Computed values

Compound	Space group	System	Theory	Result
MgCdTe2	I-42d	temperature: 300	r2SCAN+rVV10	lattice thermal conductivity along the most conductive direction at room temperature (BTE, r2SCAN) 4.53 W m⁻¹ K⁻¹; κ_L (avg., isotopically pure, 300 K, r2SCAN-BTE) 4.60 W m⁻¹ K⁻¹; four-phonon (4ph) share of scattering among the phonons responsible for heat transport at room temperature from the Peierls–Boltzmann equation in r2SCAN 22.1 %; Λ_50 at room temperature (phonon BTE, r2SCAN) 193.3 nm; lattice contribution to the thermal conductivity along a at room temperature (Boltzmann transport, r2SCAN functional) 4.53 W m⁻¹ K⁻¹; r2SCAN lattice thermal conductivity κ_L in the b direction at room temperature from the phonon Boltzmann equation 4.53 W m⁻¹ K⁻¹
CdGaPS	R3m	-	r2SCAN+rVV10	lattice thermal conductivity along the most conductive direction at room temperature (BTE, r2SCAN) 20.85 W m⁻¹ K⁻¹
orthorhombic CaSc₂O₄	Pnma, No. 62	temperature: 300	r²SCAN	lattice thermal conductivity along the most conductive direction at room temperature (BTE, r2SCAN) 11.29 W m⁻¹ K⁻¹; κ_L (avg., isotopically pure, 300 K, r2SCAN-BTE) 7.01 W m⁻¹ K⁻¹; four-phonon (4ph) share of scattering among the phonons responsible for heat transport at room temperature from the Peierls–Boltzmann equation in r2SCAN 9.2 %; Λ_50 at room temperature (phonon BTE, r2SCAN) 19.2 nm; lattice contribution to the thermal conductivity along a at room temperature (Boltzmann transport, r2SCAN functional) 4.88 W m⁻¹ K⁻¹; r2SCAN lattice thermal conductivity κ_L in the b direction at room temperature from the phonon Boltzmann equation 11.29 W m⁻¹ K⁻¹
tetragonal AgMg₂GaSe₄	I-42m, No. 121	-	r2SCAN+rVV10	lattice thermal conductivity along the most conductive direction at room temperature (BTE, r2SCAN) 2.44 W m⁻¹ K⁻¹
Na3ScBr6	P-31c	-	r²SCAN	lattice thermal conductivity along the most conductive direction at room temperature (BTE, r2SCAN) 0.58 W m⁻¹ K⁻¹
tetragonal CuZn₂AlTe₄	I-42m, No. 121	-	r2SCAN+rVV10	lattice thermal conductivity along the most conductive direction at room temperature (BTE, r2SCAN) 12.64 W m⁻¹ K⁻¹
Janus SnSeS	-	-	r2SCAN+rVV10	lattice thermal conductivity along the most conductive direction at room temperature (BTE, r2SCAN) 11.95 W m⁻¹ K⁻¹
pyrite-type MgSe₂	-	-	r2SCAN+rVV10	lattice thermal conductivity along the most conductive direction at room temperature (BTE, r2SCAN) 7.40 W m⁻¹ K⁻¹
tetragonal Zn₂OSe	I-42d, No. 122	-	r²SCAN	lattice thermal conductivity along the most conductive direction at room temperature (BTE, r2SCAN) 12.28 W m⁻¹ K⁻¹
trigonal LaGeSbO₆	P312, No. 149	-	r²SCAN	lattice thermal conductivity along the most conductive direction at room temperature (BTE, r2SCAN) 10.07 W m⁻¹ K⁻¹
rhombohedral MgHfO₃	R-3, No. 148	temperature: 300	r²SCAN	lattice thermal conductivity along the most conductive direction at room temperature (BTE, r2SCAN) 9.53 W m⁻¹ K⁻¹; κ_L (avg., isotopically pure, 300 K, r2SCAN-BTE) 9.47 W m⁻¹ K⁻¹; four-phonon (4ph) share of scattering among the phonons responsible for heat transport at room temperature from the Peierls–Boltzmann equation in r2SCAN 4.2 %; Λ_50 at room temperature (phonon BTE, r2SCAN) 88.0 nm; lattice contribution to the thermal conductivity along a at room temperature (Boltzmann transport, r2SCAN functional) 9.34 W m⁻¹ K⁻¹; r2SCAN lattice thermal conductivity κ_L in the b direction at room temperature from the phonon Boltzmann equation 9.34 W m⁻¹ K⁻¹
Mg6TiO8	Fm-3m	-	r²SCAN	lattice thermal conductivity along the most conductive direction at room temperature (BTE, r2SCAN) 12.59 W m⁻¹ K⁻¹
triclinic BaGeO₃	P-1, No. 2	-	r²SCAN	lattice thermal conductivity along the most conductive direction at room temperature (BTE, r2SCAN) 1.72 W m⁻¹ K⁻¹
monoclinic Cd₂Si₂SbAs₃	C2, No. 5	-	r²SCAN	lattice thermal conductivity along the most conductive direction at room temperature (BTE, r2SCAN) 6.22 W m⁻¹ K⁻¹
tetragonal Ga₄GeSb₂Se	I-4, No. 82	temperature: 300	r²SCAN	lattice thermal conductivity along the most conductive direction at room temperature (BTE, r2SCAN) 10.65 W m⁻¹ K⁻¹; κ_L (avg., isotopically pure, 300 K, r2SCAN-BTE) 10.24 W m⁻¹ K⁻¹; four-phonon (4ph) share of scattering among the phonons responsible for heat transport at room temperature from the Peierls–Boltzmann equation in r2SCAN 8.9 %; Λ_50 at room temperature (phonon BTE, r2SCAN) 115.3 nm; lattice contribution to the thermal conductivity along a at room temperature (Boltzmann transport, r2SCAN functional) 10.65 W m⁻¹ K⁻¹; r2SCAN lattice thermal conductivity κ_L in the b direction at room temperature from the phonon Boltzmann equation 10.65 W m⁻¹ K⁻¹
orthorhombic CdAlSbSe	Pmn2₁, No. 31	temperature: 300	r2SCAN+rVV10	lattice thermal conductivity along the most conductive direction at room temperature (BTE, r2SCAN) 7.58 W m⁻¹ K⁻¹; κ_L (avg., isotopically pure, 300 K, r2SCAN-BTE) 6.21 W m⁻¹ K⁻¹; four-phonon (4ph) share of scattering among the phonons responsible for heat transport at room temperature from the Peierls–Boltzmann equation in r2SCAN 17.6 %; Λ_50 at room temperature (phonon BTE, r2SCAN) 154.3 nm; lattice contribution to the thermal conductivity along a at room temperature (Boltzmann transport, r2SCAN functional) 7.58 W m⁻¹ K⁻¹; r2SCAN lattice thermal conductivity κ_L in the b direction at room temperature from the phonon Boltzmann equation 4.75 W m⁻¹ K⁻¹